Simulation summary

Task: estimate the HSE06 result for Sn2SiGe2 (R3m) (at 8 GPa).
Answer: average volume per atom 24.2 Å^3/atom

Q: What does r2SCAN+D3(BJ) give for BiSbSTeSe (#8)?
A: The average volume per atom is 29.4 Å^3/atom.

Task: estimate the r2SCAN result for CaYNi₂ (#123).
Answer: average volume per atom 19.6 Å^3/atom

Q: What does r2SCAN+rVV10 give for Zr3TiN4O2 (Cm)?
A: The average volume per atom is 13.0 Å^3/atom.